{"compound": "Cs2PRb", "space_group": "No. 225", "method": "LDA", "V/N [Å³/atom]": 35.0}